Calculated properties

| Compound | Space group | Theory | Result |
|---|---|---|---|
| Rb3As5O9 | P31m, no. 157 | DFT-PBE | energy of formation -1.45 eV/atom |
| CoZnGe4 | I4/mcm, no. 140 | DFT-PBE | lattice constant a 6.140 Å; lattice constant c 10.38 Å |